At the HSE06 level, HfCaSb$_{2}$ [R3m] shows a formation energy of -0.82 eV/atom. At the r2SCAN level, NiPt$_{2}$YB [P4/mmm] shows a formation energy of -0.68 eV/atom. According to PBEsol, AlGaInN$_{3}$ [P3m1] has a formation energy of -0.62 eV/atom. According to PBEsol, In$_{2}$AuLaSi [Imm2] has a formation energy of -0.43 eV/atom. According to r2SCAN+D3(BJ)-ATM, SnPd$_{5}$Se$_{2}$ [I4/mmm] has a formation energy of -0.43 eV/atom. According to OFR2, Co$_{2}$LaGeP [I4mm] (remark: doubtful: it includes the strain energy of another functional's geometry) has a formation energy of -0.84 eV/atom. According to LDA, Al$_{2}$GaP$_{3}$ [Immm] has a formation energy of -0.28 eV/atom. According to OFR2, ZrAl2Si [I-4m2] has a formation energy of -0.46 eV/atom. According to PBEsol+D3, tilasite (MgCaAsO$_{4}$F) (remark: doubtful: it includes the strain energy of another functional's geometry) has a formation energy of -2.65 eV/atom. According to PBEsol, YLiK$_{2}$I$_{6}$ [Fm$\bar{3}$m] has a formation energy of -1.56 eV/atom. At the GAM level, AlMg$_{3}$ScO$_{6}$ [R3m] (remark: doubtful: it includes the strain energy of another functional's geometry) shows a formation energy of -2.48 eV/atom. At the SCAN+rVV10 level, ZnAu$_{2}$Cl$_{4}$ [I$\bar{4}$2m] shows a formation energy of -0.48 eV/atom. According to PBEsol, AlZn$_{2}$Pt [Pmmn] has a formation energy of -0.48 eV/atom. According to r2SCAN, CuAgIn2S2Se2 [P1] has a formation energy of -0.58 eV/atom. At the LDA level, ordered TiSe$_{1.75}$S$_{0.25}$ [Cm] (remark: doubtful: it includes the strain energy of another functional's geometry) shows a formation energy of -1.16 eV/atom. At the WC level, CuAu$_{2}$ [I4/mcm] (remark: doubtful: it includes the strain energy of another functional's geometry) shows a formation energy of 0.04 eV/atom.